Simulation summary

[HSE06] C interstitial at SiO2/4H-SiC interfaces on the two polar faces, 2.1 Å into the amorphous SiO2 from interface 1, the Si face, (0001), of 4H-SiC against SiO2, bonded to 1 O at charge +2, bonded to 1 H + 1 O + 1 Si at charge -1 (remark: one site in one model; the defect moves or rebonds away from this site; this method missed its lab check): effective correlation energy U (negative for negative-U behavior), charge state 0 = 3.42 eV